ScAl (Pm-3m), free-standing 1.91 nm thick (110) film, 8 atomic layers, 300 K, current along [001] by r²SCAN (remark: not checked against measurements) → ballistic conductance per width (Fermi level shifted by -0.2 eV) 8.50 G₀/nm, ballistic conductance per width (Fermi level shifted by -0.1 eV) 9.08 G₀/nm, ballistic conductance per width (Fermi level shifted by +0.1 eV) 9.67 G₀/nm, ballistic conductance per width (Fermi level shifted by +0.2 eV) 9.92 G₀/nm